When the removal of one surface atom as HfF4(g) on structurally rearranged, initially clean (001) face of monoclinic HfO₂ that has adsorbed 8.5 HF molecules per square nanometer (1.05 nm² surface cell) is calculated with RPBE//r²SCAN+rVV10 (remark: not checked against measurements; a rebuilt layer, which a real surface needn't reach; an upper bound), the lowest removal energy found among the sites, with any ligands supplied by the surface is 1.64 eV. We ran rev-vdW-DF2//r²SCAN+rVV10 on the removal of one surface atom as GeCl(g) on Si₀.₅Ge₀.₅(100)-(2×1), with one H on each dimer atom, after replacing 4.9 H per nm² by Cl (1.23 nm² surface cell) (remark: not checked against measurements; an upper bound; one random arrangement of the alloy) and found that its lowest removal energy found among the sites, with any ligands supplied by the surface is 4.49 eV. We ran r²SCAN+rVV10 on the removal of one surface atom as SiF(g) on mixed Cl/F-terminated Si(100)-(2×1), made from the one-Cl-per-dimer-atom surface by replacing 5.1 Cl per nm² with F (1.18 nm² surface cell) (remark: not checked against measurements; an upper bound) and found that its lowest removal energy found among the sites, with any ligands supplied by the surface is 6.08 eV. We ran RPBE//r²SCAN+rVV10 on the removal of one surface atom as H2O(g) on rearranged amorphous SiO₂ surface with free OH at an adsorbed HF coverage of 2.8 nm⁻² (1.45 nm² surface cell) (remark: not checked against measurements; a rebuilt layer, which a real surface needn't reach; an upper bound; one patch of a glass that a learned potential made) and found that its lowest removal energy found among the sites, with any ligands supplied by the surface is 0.21 eV. We ran rev-vdW-DF2//r²SCAN+rVV10 on the removal of one surface atom as AlBr(g) on aluminum (110) surface, bare before adsorption, with 1.1 × 10¹⁴ Br atoms/cm² adsorbed (0.90 nm² surface cell) (remark: not checked against measurements; an upper bound) and found that its lowest removal energy found among the sites, with any ligands supplied by the surface is 2.10 eV. We ran r²SCAN+rVV10 on the removal of one surface atom as NH3(g) on AlN(10-10), with one NH2 on each top Al and one H on each top N, after adsorbing 6.5 HCl per nm² (0.93 nm² surface cell) (remark: not checked against measurements; an upper bound) and found that its lowest removal energy found among the sites, with any ligands supplied by the surface is 0.83 eV. We ran RPBE//r²SCAN+rVV10 on the removal of one surface atom as H2O(g) on rearranged form of fluorinated wurtzite ZnO(10-10), with F, after adsorbing 3.0 HF per nm² (1.34 nm² cell) (remark: not checked against measurements; a rebuilt layer, which a real surface needn't reach; an upper bound) and found that its lowest removal energy found among the sites, with any ligands supplied by the surface is 1.32 eV. When the removal of one surface atom as GaBr3(g) on reconstructed, initially bare β-Ga₂O₃(010) surface with 10.2 HBr/nm² adsorbed (1.37 nm² surface cell) is calculated with r²SCAN+rVV10 (remark: not checked against measurements; a rebuilt layer, which a real surface needn't reach; an upper bound), the lowest removal energy found among the sites, with any ligands supplied by the surface is 1.14 eV. When the removal of one surface atom as In(g) on InP(110) surface carrying 12.2 adsorbed fluorine atoms per nm², with no adsorbates beforehand (1.47 nm² surface cell) is calculated with HSE06//r²SCAN+rVV10 (remark: not checked against measurements; a rebuilt layer, which a real surface needn't reach; an upper bound), the lowest removal energy found among the sites, with any ligands supplied by the surface is 4.43 eV. We ran rev-vdW-DF2//r²SCAN+rVV10 on the removal of one surface atom as Ni(g) on nickel (110) surface, bare before adsorption, with 11.8 × 10¹⁴ H atoms/cm² adsorbed (0.68 nm² surface cell) (remark: not checked against measurements; an upper bound; its electronic state is in doubt) and found that its lowest removal energy found among the sites, with any ligands supplied by the surface is 5.24 eV. When the removal of one surface atom as Cu(g) on copper (110) surface, bare before adsorption, with 2.8 × 10¹⁴ F atoms/cm² adsorbed (0.72 nm² surface cell) is calculated with r²SCAN+rVV10 (remark: not checked against measurements; an upper bound), the lowest removal energy found among the sites, with any ligands supplied by the surface is 4.63 eV. When the removal of one surface atom as LaCl3(g) on surface-hydroxylated hexagonal La₂O₃(0001) with a rearranged, OH-bearing structure, after replacement of 2.5 × 10¹⁴ OH/cm² with Cl (1.20 nm² surface cell) is calculated with rev-vdW-DF2//r²SCAN+rVV10 (remark: not checked against measurements; an upper bound), the lowest removal energy found among the sites, with any ligands supplied by the surface is 6.93 eV. When the removal of one surface atom as MoF4(g) on molybdenum (100) surface, bare before adsorption, with 20.2 × 10¹⁴ F atoms/cm² adsorbed (0.79 nm² surface cell) is calculated with r²SCAN+rVV10 (remark: not checked against measurements; a rebuilt layer, which a real surface needn't reach; an upper bound; r2SCAN+rVV10's magnetism here may be an artefact), the lowest removal energy found among the sites, with any ligands supplied by the surface is 2.16 eV. When the removal of one surface atom as H2O(g) on fluorinated α-Al2O3(0001), with 15.3 bridging F per nm², after adsorbing 4.4 HF per nm² (1.37 nm² cell) is calculated with r²SCAN+rVV10 (remark: not checked against measurements; a rebuilt layer, which a real surface needn't reach; an upper bound), the lowest removal energy found among the sites, with any ligands supplied by the surface is 1.25 eV. We ran r²SCAN+rVV10 on the removal of one surface atom as TiF4(g) on originally unterminated anatase TiO₂(101) in which 7.8 oxygen atoms per nm² have each been exchanged for 2 fluorine (1.16 nm² surface cell) (remark: not checked against measurements; a rebuilt layer, which a real surface needn't reach; an upper bound) and found that its lowest removal energy found among the sites, with any ligands supplied by the surface is 1.57 eV. When the removal of one surface atom as GeCl4(g) on HCl/Ge(100) at a coverage of 4.7 HCl per nm², starting from the clean p(2×2) buckled-dimer surface (1.28 nm² surface cell) is calculated with r²SCAN+rVV10 (remark: not checked against measurements; a rebuilt layer, which a real surface needn't reach; an upper bound), the lowest removal energy found among the sites, with any ligands supplied by the surface is 3.64 eV.